First-principles data

At the DFT (PBEsol) level, AlGa2InS6 (R3) shows a theoretical direct gap E_g,dir of 1.225 eV.
According to DFT (LDA), AgCsMgSe2 (P-4m2) has a theoretical direct gap E_g,dir of 0.507 eV.